Computed values

Hf on W's site in free-standing monolayer 2H-WSe2 by HSE (remark: a lower bound, as the guest's own compounds aren't counted; not checked against measurements) => formation energy E_f of the neutral defect in the W-rich limit, relative to hcp Hf -0.79 eV, formation energy E_f of the neutral defect in the Se-rich limit, relative to hcp Hf -2.73 eV
Te-substitutional Ge in freestanding ML 2H-MoTe2 by r2SCAN+rVV10 (remark: a lower bound, as the guest's own compounds aren't counted; not checked against measurements) => ΔE_f, neutral charge state, Mo-rich, Ge supplied by diamond-cubic Ge 1.30 eV, ΔE_f, neutral charge state, Te-rich, Ge supplied by diamond-cubic Ge 1.64 eV